Computed values

When the (11-20) surface of Mn2AuC (R-3m) (4.3 Å film) is calculated with HSE03, the density of states within about 0.2 eV of the Fermi level is 0.240 states/eV per atom, the spin polarisation near the Fermi level is -21.20 % and the largest spin moment on one atom is 3.399 μB.
When an orthorhombic Ni5In3Sn2(110) slab (Cmcm, No. 63) (7.9 Å film) is calculated with HSE, the density of states within about 0.2 eV of the Fermi level is 0.381 states/eV per atom.
When a C1b MnRhSb(110) slab (4.2 Å film) is calculated with HSE, the density of states within about 0.2 eV of the Fermi level is 0.403 states/eV per atom, the spin polarisation near the Fermi level is -14.47 % and the largest spin moment on one atom is 4.379 μB.
When a (11-20) film of LaAuAs (about 9 Å thick (on the ordered crystal's own axes), with Ni for the outermost Au) is calculated with GGA-PBEsol, the density of states within about 0.2 eV of the Fermi level is 0.506 states/eV per atom.